Task: estimate the r²SCAN shifted to the HSE06 gap result for Ho2NdLi3Se6 (C2/m) (remark: 4f levels left out).
Answer: calculated E_onset − E_g 1.10 eV, photon energy at which the direct absorption coefficient reaches 10 μm⁻¹ 3.46 eV, absorption coefficient at 589 nm from direct transitions 0.00 per μm and ideal solar cell efficiency for a 0.5 μm thick absorber with direct absorption only 1.4 %

Q: What does r2SCAN give for Zn5Cu7Ba (Imm2)?
A: The ω_p is 4.95 eV, the root-mean-square Fermi velocity is 5.95 ×10⁵ m/s, the ρ_0λ product is 13.0 ×10⁻¹⁶ Ω m², the minimum unscreened plasma frequency is 4.86 eV, the largest principal plasma frequency is 5.02 eV and the ρλ product along the best axis is 12.7 ×10⁻¹⁶ Ω m².